HSE06 predicts that NdNiO3 (neodymium nickel oxide) (space group Pnma) (remark: 4f levels left out) has a calculated band gap in one spin channel of 3.91 eV.

r2SCAN gives intermetallic TaNiRhPt (space group I-4m2) a closest Ni–Rh contact distance of 2.71 Å, a closest Ta–Pt contact distance of 2.71 Å and a closest Ta–Rh contact distance of 2.71 Å.

r2SCAN+U predicts that Cs2RbMn2F7 (cesium rubidium manganese fluoride) (space group I4/mmm) has a me* of 0.47 m_e.

r2SCAN gives intermetallic V5MnRu6 (space group Cmmm) a closest V–Ru contact distance of 2.56 Å and a closest Mn–Ru contact distance of 2.61 Å.

r2SCAN predicts that Cu6In (space group R-3) has an EFG tensor eigenvalue Vzz for Cu of -1.60 ×10²¹ V/m², an EFG asymmetry parameter η at the Cu site of 0.67, a Cu NQCC (absolute value) of 8.50 MHz, a Cu NQR frequency ν_NQR (highest line) of 4.56 MHz, an EFG tensor eigenvalue Vzz for In of -2.29 ×10²¹ V/m² and an EFG asymmetry parameter η at the In site of 0.00.

r2SCAN gives Mg2Pd3Si (magnesium palladium silicide) (space group Cmmm) a perceptual lightness L* of 79, an a* coordinate in CIELAB color space of 7, a CIELAB b* (+ yellow, − blue) of 22 and a colour coordinate C* (CIELAB) of 23.

r2SCAN gives Ni2Sr2GeN (space group Immm) an elastic constant C11 of 161 GPa, an elastic constant C12 of 77.5 GPa, an elastic constant C13 of 34.5 GPa, an elastic constant C22 of 210 GPa, an elastic constant C23 of 26.5 GPa and an elastic constant C33 of 105 GPa.

r2SCAN gives Rb3Ba2RhO6 (rubidium barium rhodium oxide) (space group C2/m) a net magnetization of 0.2 μ_B/atom.

r2SCAN predicts that Y2HfAs3 (yttrium hafnium arsenide) (space group P-3m1) has an unscreened Drude plasma energy of 3.86 eV, a lowest unscreened intraband plasma energy over electric-field directions of 2.89 eV, a lowest bulk plasmon energy of 17.31 eV, a solar absorptivity of the opaque material of 59 %, a VLT (10 nm film) of 43 % and a hyperbolic bandwidth of 0.10 eV.

HSE06 predicts that TaNaSb2O8 (space group Cmmm) has a calculated smallest direct gap of 3.44 eV, a calculated band gap with SOC of 3.45 eV and a calculated direct band gap with SOC of 3.45 eV.

r2SCAN predicts that CaAsF5 (space group P2_1/c) has an EFG tensor eigenvalue Vzz for Ca of -5.22 ×10²¹ V/m², an EFG asymmetry parameter η at the Ca site of 0.40, a Ca NQCC (absolute value) of 5.15 MHz, a Ca NQR frequency ν_NQR (highest line) of 1.09 MHz, an EFG tensor eigenvalue Vzz for As of -24.2 ×10²¹ V/m² and an EFG asymmetry parameter η at the As site of 0.12.

r2SCAN predicts that Y4Zr2In3N3 (space group C2/c) has a N(EF) of 0.45 per eV per atom.

r2SCAN predicts that AuAlS2 (gold aluminum sulfide) (space group Cc) has an EFG tensor eigenvalue Vzz for Al of 0.94 ×10²¹ V/m², an EFG asymmetry parameter η at the Al site of 0.34, an Al NQCC (absolute value) of 3.34 MHz and an Al NQR frequency ν_NQR (highest line) of 0.981 MHz.

r2SCAN predicts that Sc3Ni2Si3 (scandium nickel silicide) (space group Cmcm) has an EFG tensor eigenvalue Vzz for Ni of 2.22 ×10²¹ V/m², an EFG asymmetry parameter η at the Ni site of 0.80, a Ni NQCC (absolute value) of 8.70 MHz and a Ni NQR frequency ν_NQR (highest line) of 4.79 MHz.

r2SCAN predicts that intermetallic Ba2Pd4ZnIn3 (space group P-4m2) has a perceptual lightness L* of 83, an a* coordinate in CIELAB color space of 1, a CIELAB b* (+ yellow, − blue) of 16 and a colour coordinate C* (CIELAB) of 16.

r2SCAN predicts that PuTlTeO6 (space group C2/m) has a me* (DOS) of 5.1 m_e, a conduction band effective density of states Nc at room temperature of 2.9e+20 cm⁻³, an energy separation to the next conduction band of the same spin of 0.27 eV, a hole mass of 3.8 m_e, a DOS effective mass m*_DOS (holes) of 4.6 m_e and a hole effective density of states (Nv) at room temperature of 2.4e+20 cm⁻³.